With r2SCAN, we obtain for an O atom (bonded to 1 In and 2 Ga; 2.48 Å from the defect) at interstitial H (charge -1; as a hydroxyl; nearest metals Ga at 2.3 Å, Ga at 2.5 Å, Ga at 2.6 Å, Ga at 2.7 Å and Ga at 2.7 Å) in amorphous In-Ga-O with In:Ga = 1:5 (remark: such values missed their lab check; a learned potential made the glass; metals trap two of the electrons, and in HSE06 such forms are almost never as stable as charge +1; includes a lasting rearrangement of the glass) an electric quadrupole coupling constant C_Q of the O-17 nucleus of 5.68 MHz and an asymmetry parameter of the nuclear quadrupole interaction of 0.44. Calculations on tin(IV) sulfide [P-3m1] (1T, tensile strain along [2-1-10] with all other stresses allowed to relax) with r²SCAN+rVV10 (remark: past the first instability in r2SCAN+rVV10) yield a transverse strain perpendicular to the loading direction and to [01-10] at 17.5% tensile strain of -6.6 %, a transverse strain perpendicular to the loading direction and to [01-10] at 20% tensile strain of -7.5 %, a transverse strain perpendicular to the loading direction and to [01-10] at 22.5% tensile strain of -8.5 %, a transverse strain perpendicular to the loading direction and to [01-10] at 25% tensile strain of -9.6 %, a transverse strain perpendicular to the loading direction and to [01-10] at 27.5% tensile strain of -10.6 % and a transverse strain perpendicular to the loading direction and to [01-10] at 30% tensile strain of -11.6 %. With r²SCAN+rVV10, we obtain for Ge,Ti co-doped antipolar orthorhombic Pbca ZrO2 with 6.25% Ge and 6.25% Ti on the cation sites (fully relaxed, single Zr28Ge2Ti2O64 SQS) (remark: not checked against measurements) a smallest pseudocubic lattice constant of 4.996 Å, a middle pseudocubic lattice parameter of 5.062 Å and a length of the longest pseudocubic cell edge of 5.215 Å. Calculations on In_Hf defect near the interface between amorphous HfO2 and the amorphous In2O3 beneath it (at a depth of 2.2 Å in amorphous HfO2 from interface 1, 6-fold coordinated by O) with HSE06 (remark: one site in one model) yield a net spin polarization N↑ − N↓ in charge state +1 of 0.00 μ_B, a closest-neighbor bond length of the In atom, to O, charge state +1 of 2.057 Å and an atomic charge of In in the intrinsic atomic orbital basis, charge state +1 of 1.17 e. With r²SCAN+rVV10//rev-vdW-DF2, we obtain for the reaction 5 MoBr4(g) + 29/3 SiH3CH3(g) → Mo5Si3(s) + 20/3 SiBr3CH3(g) + 13 H2(g) + 3 CH4(g) (remark: this method missed its lab check, putting depositions too far uphill) a ΔE_rxn (electronic) of -15.88 eV, a free energy of reaction, ΔGr, at 200 °C and a partial pressure of 1 bar for each gas of -18.76 eV, a free energy of reaction, ΔGr, at 300 °C and a partial pressure of 1 bar for each gas of -19.31 eV and a free energy of reaction, ΔGr, at 400 °C and a partial pressure of 1 bar for each gas of -19.88 eV. With HSE06, we obtain for the Ni_W-V_Se defect pair in a free-standing 2H-WSe2 monolayer (remark: a hybrid suits the metal reservoir poorly; a lower bound, as the guest's own compounds aren't counted; not checked against measurements) an E^f(q = 0) at the W-rich limit, Ni chemical potential set by bulk fcc Ni of 3.97 eV and an E^f(q = 0) at the Se-rich limit, Ni chemical potential set by bulk fcc Ni of 2.99 eV. Calculations on the transition state of the gas-phase abstraction IrH(PF3)4 + CH3 → Ir(PF3)4 + CH4 (doublet path) with ωB97X-D3(BJ) yield an Ir···H separation in the bond undergoing cleavage of 1.67 Å, a Mayer bond order (MBO) of the Ir–H bond being broken of 0.61, an incipient C–H bond distance of 1.86 Å and a Mayer bond order (MBO) of the C–H bond being formed of 0.15. Calculations on a surface Ru atom (bonded to 6 Al and 4 Ru, and to Ru of the adsorbate; 0.1 Å above the adsorbate-free surface's top heavy atom) beside intact adsorbed RuCp2 on bare RuAl(110) (coverage 1.00 per nm²) with r²SCAN+rVV10 (remark: partly dissociated, with a bond stretched by over 18%; at best metastable, as a reacted form is lower) yield a length of the shortest ruthenium–aluminum bond of 2.50 Å, a longest Ru–Al bond length of 2.60 Å, a smallest bond length d(Ru–Ru) of 3.03 Å, a largest bond length d(Ru–Ru) of 3.08 Å and a ruthenium–ruthenium bond length to the adsorbed species of 3.23 Å. With r2SCAN, we obtain for the substitutionally Al-doped Σ5 (310)[001] symmetric tilt GB in fcc Cu (1 Al per 0.20 nm² of GB, tension ⊥ GB, 0 K, fixed lateral cell, 40-site bicrystal, min. lateral size 3.6 Å, GB–GB distance 12 Å, ε = 0 at the clean bicrystal's length) a distance between the Al-Cu neighbours that the load stretches most (at 0% strain) of 2.91 Å and a maximum void radius (center to nearest nucleus) at 0% strain of 2.0 Å. With r²SCAN+rVV10, we obtain for the reaction Y-O + H2 → Y-H + H-O of one molecule with one Y-O bond in vitreous Y2O3 (mean of representative bonds, n = 2) (remark: this method missed its lab check on reaction energies; a learned potential made the glass; the search is unsure in glasses with a metal; many such bonds gave no path; at some sites the attacked bond doesn't fully break) an E(product) − E(empty glass) − E(free molecule) of 0.92 eV. With PBEsol on rescaled r²SCAN geometries, we obtain for a free-standing 0.63 nm thick (110) film of TaC [Fm-3m] (4 atomic layers, 300 K, current along [001]) (remark: not checked against measurements) a ballistic-limit G/W of 5.45 G₀/nm, a ballistic Landauer conductance per cross-sectional area G/A of 0.673 ×10¹⁵ S/m², a ballistic conductance per unit area relative to bulk of 0.707 and a CRTA conductivity divided by the bulk value at identical τ of 0.352. Calculations on an In atom (bonded to 5 O; 3.64 Å from the defect) at an O vacancy (charge +2; the missing O was bonded to 4 In; nearest metals In at 2.4 Å, In at 2.4 Å, In at 2.6 Å, In at 2.7 Å and In at 3.6 Å) in amorphous In-Zn oxide (In:Zn = 5:1) with LAK on r²SCAN geometries (remark: such values missed their lab check, which had only other elements; a learned potential made the glass) yield a ¹¹⁵In nuclear quadrupole coupling constant (C_Q) of -321 MHz. With PBEsol + non-self-consistent spin-orbit coupling on rescaled r²SCAN geometries, we obtain for a free-standing 0.75 nm diameter [100] nanowire of Ru2Al3 [I4/mmm] (10 atoms per repeat, as Al6Ru4, 300 K, current along the wire) (remark: not checked against measurements; functionals differ widely on its moments; run without spin, though it may be magnetic) a ballistic conductance of 5.54 G₀, a ballistic Landauer conductance per cross-sectional area G/A of 0.979 ×10¹⁵ S/m², a ballistic conductance per unit area relative to bulk of 1.99 and a CRTA conductivity divided by the bulk value at identical τ of 1.09. Calculations on the band of the antisymmetric N-H stretch of weakly hydrogen-bonded NH2 bonded to Si (4 modes per cell) at the reacting site before the step N-H* + HfCl4 → N-HfCl3* + HCl on β-Si3N4(0001) functionalized with NH2 at 6.0/nm² and NH at 6.0/nm² (simulation cell of 1.5 nm²) with rev-vdW-DF2 yield a mean length of the bonds involved in the stretch of 1.021 Å. Calculations on the reaction Ti(NMe2)4 → Ti(NMe2)3* + NMe2* (dissociative adsorption) on bare Ir(111) (1.02 nm² cell) with r²SCAN+rVV10 (remark: crowded by its periodic images; the saddle may be that of another motion) yield a R(Ti-N) in the transition-state geometry, bond broken of 3.84 Å and a lower bound on ν_imag at the transition state of 156 1/cm. Calculations on Nb-substituted rutile GeO2 (P42/mnm) ([Nb] = 1.5×10²¹ cm⁻³, 4.17% of Ge sites) (neutral dopants in a periodic supercell, undoped r2SCAN lattice parameters, without SOC) with HSE06 on r²SCAN geometries (remark: not checked against measurements) yield a calculated average energy above Ev of the dopant-induced gap band in the majority-spin channel of 2.53 eV, a calculated E_min − E_VBM for the majority-spin impurity band in the gap of 2.52 eV, a calculated E_top − E_VBM of the majority-spin in-gap impurity band of 2.54 eV, a fractional occupation of the majority-spin impurity band in the band gap of 100 %, a fraction of the majority-spin in-gap impurity band localized on Nb of 80 % and a combined contribution of the sites adjacent to the Nb dopant to the spin-majority defect band in the gap of 5 %.